DFT results

| Crystal | Space group | Functional | Computed band-gap energy [eV] |
|---|---|---|---|
| Ag₈OF₃ | P-3m1 | DFT (PBEsol) | 0.0 |